Within r2SCAN+D3(BJ), Fr2Li2Hg2TeSe3 (C2) (remark: doubtful: it includes the strain energy of another functional's geometry) is found to have an energy of mixing from FrLiHgSe2 and FrLiHgTe2 in the I-4m2 structure of 7.272 meV/atom.